First-principles data

LDA predicts that SrCaSn2O6 (space group Imm2, No. 44) has a volume of 12.6 Å^3/atom.
PBEsol predicts that LaLuO3 (lanthanum lutetium oxide) (space group C2/m, No. 12) has a volume of 14.4 Å^3/atom.
PBEsol gives Ta2WC3 (space group C2/m, No. 12) (ε_[010] = -1.2%, uniaxial) a D(E) averaged from about 0.4 eV below to about 0.4 eV above EF of 0.360 states/eV per atom and a longitudinal stress in uniaxial tension (+) or compression (−) of -5.481 GPa.
LDA gives In2MnSnTe4 (space group I-42m, No. 121) (biaxially strained by +1.6% in the (001) plane) a total magnetic moment per atom of 0.00 μ_B/atom.
rSCAN predicts that Ag3As (silver arsenide) (space group Pmm2, No. 25) (remark: doubtful: it includes the strain energy of another functional's geometry) has a formation energy per atom of 0.13 eV per atom.
AM05 gives FeCo3 (space group Pm-3m, No. 221) a total magnetic moment per atom of 1.85 μ_B/atom.
PBE+U predicts that Co5PdO8 (space group R-3m, No. 166) has a total magnetic moment per atom of 0.07 μ_B/atom.
PBE gives HfSiC2 (space group P3m1) a theoretical energy gap of 0.89 eV.
PBEsol gives LiCuIn2Te4 (space group I-4) (+3% biaxial strain in the (001) plane, other dimensions held) an average nearest-neighbour interatomic distance of 2.688 Å, a shortest center-to-vertex distance in the Te coordination polyhedron of 2.603 Å and a maximum distance from Te to its first-shell neighbors of 2.857 Å.
HSE03 predicts that a 2D sheet of GeCrTe3 has a total magnetic moment per atom of 0.60 μ_B/atom.
PBE gives HfPtSi (space group F-43m, No. 216) (remark: without LO-TO splitting) a highest Γ-point phonon frequency of 252 1/cm.
PBEsol gives Al2PSb (space group R3m) (+1% biaxial strain in the (0001) plane) a lowest zone-centre optic mode frequency (negative when imaginary) of 70.09 1/cm.